{"formula": "InGa3S4", "sg": "R3m, no. 160", "case": "neutral missing In atom (V(In)), 32-atom supercell, elemental reference states", "xc": "DFT (r2SCAN)", "remark": "doubtful: it includes the strain energy of another functional's geometry", "formation enthalpy [eV]": 3.48}